First-principles data

cubic Dy₂O₃, potassium at the dysprosium position, at the 8a Wyckoff position with 6 O nearest neighbours, average distance 2.28 Å by r2SCAN => number of unpaired spins in the -1 charge state (4f electrons not counted) 1, number of unpaired spins in the -2 charge state (4f electrons not counted) 0.0